With r2SCAN+rVV10, we obtain for the reaction HfCpCl3 → C5H4Cl3Hf* + H* (by C-H scission, with the H going to the surface's N; HfCpCl3 = trichloro(cyclopentadienyl)hafnium) on clean (100)-oriented TiN surface (A = 1.16 nm² per cell) a H-N distance at the transition state (a bond that the reaction forms) of 1.21 Å, a C-H distance at the transition state (a bond that the reaction breaks) of 1.56 Å and a lower bound on the transition state's imaginary frequency of 958 cm-1.
With r2SCAN+rVV10, we obtain for the reaction O-H* + SiH(NMe2)3 → O-SiH(NMe2)2* + HNMe2 (SiH(NMe2)3 = tris(dimethylamino)silane) on methylated a-SiO2 representing SiOCH, with surface densities of 2.8 nm⁻² for Si-CH3 and 1.4 nm⁻² for OH (A = 1.45 nm² per cell) (remark: one patch of a glass that a learned potential made; the slab may have a lower form) a H-N distance at the transition state (a bond that the reaction forms) of 1.06 Å, a Si-O distance at the transition state (a bond that the reaction forms) of 2.48 Å, a O-H distance at the transition state (a bond that the reaction breaks) of 1.61 Å, a Si-N distance at the transition state (a bond that the reaction breaks) of 1.87 Å, a lower bound on the transition state's imaginary frequency of 63 cm-1 and a zero-point correction to the transition-state energy (relative to the separated reactants) of 0.12 eV.
Calculations on the reaction N-SiH(NMe2)2* + NH3 → N-SiH(NH2)(NMe2)* + HNMe2 (co-reactant's ligand exchange; following N-H* + SiH(NMe2)3 → N-SiH(NMe2)2* + HNMe2; the grafted Si is bonded to one NH of the surface) on β-Si3N4 (0001) surface with NH2 and NH densities of 6.0 and 6.0 nm⁻², respectively (A = 1.50 nm² per surface cell) with r2SCAN+rVV10 yield a H-N distance at the transition state (a bond that the reaction forms) of 1.36 Å, a Si-N distance at the transition state (a bond that the reaction forms) of 1.90 Å, a N-H distance at the transition state (a bond that the reaction breaks) of 1.23 Å, a Si-N distance at the transition state (a bond that the reaction breaks) of 2.04 Å and a lower bound on the transition state's imaginary frequency of 1143 cm-1.
Calculations on the reaction O-H* + (O)2Hf(C5H5)(NMe2)* → (O)3Hf(C5H5)* + HNMe2 (later ligand exchange; following O-H* + HfCp(NMe2)3 → O-Hf(C5H5)(NMe2)2* + HNMe2 and then O-H* + O-Hf(C5H5)(NMe2)2* → (O)2Hf(C5H5)(NMe2)* + HNMe2; the grafted Hf is bonded to three O of the surface) on hydroxylated HfO2 (monoclinic) (-111), 2.3 terminal + 2.3 bridging OH/nm^2 (A = 1.31 nm² per surface cell) with r2SCAN+rVV10 yield a H-N distance at the transition state (a bond that the reaction forms) of 1.44 Å, a O-H distance at the transition state (a bond that the reaction breaks) of 1.16 Å, a Hf-N distance at the transition state (a bond that the reaction breaks, shorter of two) of 2.42 Å, a Hf-N distance at the transition state (a bond that the reaction breaks, longer of two) of 3.23 Å and a lower bound on the transition state's imaginary frequency of 808 cm-1.
Calculations on the reaction O-H* + SiMe3(NMe2) → O-SiMe3* + HNMe2 (SiMe3(NMe2) = (dimethylamino)trimethylsilane) on hydroxylated (0001) surface of hexagonal La2O3 with 10.0 OH groups per nm² (A = 1.20 nm² per cell) with r2SCAN+rVV10 (remark: the slab has a lower form; the surface has many forms, and lower ones may exist) yield a H-N distance at the transition state (a bond that the reaction forms) of 1.59 Å, a Si-O distance at the transition state (a bond that the reaction forms) of 1.78 Å, a O-H distance at the transition state (a bond that the reaction breaks) of 1.03 Å, a Si-N distance at the transition state (a bond that the reaction breaks) of 2.08 Å, a lower bound on the transition state's imaginary frequency of 78 cm-1 and a zero-point correction to the transition-state energy (relative to the separated reactants) of 0.03 eV.
With r2SCAN+rVV10, we obtain for the reaction O-Ta(NMe2)4* + H2O → O-Ta(NMe2)3(OH)* + HNMe2 (co-reactant's ligand exchange; following O-H* + Ta(NMe2)5 → O-Ta(NMe2)4* + HNMe2; the grafted Ta is bonded to two O of the surface) on a-InGaZnO4 surface, OH coverage 6.9 nm⁻² (A = 1.16 nm² per surface cell) (remark: one patch of a glass that a learned potential made) a H-N distance at the transition state (a bond that the reaction forms) of 1.39 Å, a Ta-O distance at the transition state (a bond that the reaction forms) of 2.62 Å, a O-H distance at the transition state (a bond that the reaction breaks) of 1.11 Å, a Ta-N distance at the transition state (a bond that the reaction breaks) of 2.25 Å and a lower bound on the transition state's imaginary frequency of 307 cm-1.
With r2SCAN+rVV10, we obtain for the reaction O-H* + SiMe2(NMe2)2 → O-SiMe2(NMe2)* + HNMe2 (SiMe2(NMe2)2 = bis(dimethylamino)dimethylsilane) on amorphous TiO2 with 4.1×10¹⁴ OH/cm² (A = 1.46 nm² per cell) (remark: one patch of a glass that a learned potential made; the saddle may be that of another motion) a H-N distance at the transition state (a bond that the reaction forms) of 1.02 Å, a Si-O distance at the transition state (a bond that the reaction forms) of 3.04 Å, a O-H distance at the transition state (a bond that the reaction breaks) of 2.19 Å, a Si-N distance at the transition state (a bond that the reaction breaks) of 1.95 Å, a lower bound on the transition state's imaginary frequency of 35 cm-1 and a zero-point correction to the transition-state energy (relative to the separated reactants) of 0.25 eV.